First-principles data

r2SCAN predicts that NiSe (space group P4/nmm) (at the lattice parameters of CuSe) has a density of states within about 0.2 eV of the Fermi level of 1.274 states/eV per atom and a mean Fermi velocity of 3.046 10⁵ m/s.
LDA gives Sc2ZrAs2Se2 (space group Pmmm) a density of states within about 0.2 eV of the Fermi level of 0.401 states/eV per atom.
r2SCAN predicts that AlInAs₂ (space group P3̄m1) (under an applied pressure of 1 GPa) has a density of states within about 0.2 eV of the Fermi level of 0.442 states/eV per atom.
optB88-vdW gives HfMoPb₂S₄ (space group P6̄m2) ([11̄00] axis strained uniaxially by +4.5%) a density of states within about 0.2 eV of the Fermi level of 0.638 states/eV per atom, an energy relative to the unstrained cell of 14.54 meV/atom and a uniaxial stress, positive in tension of 4.234 GPa.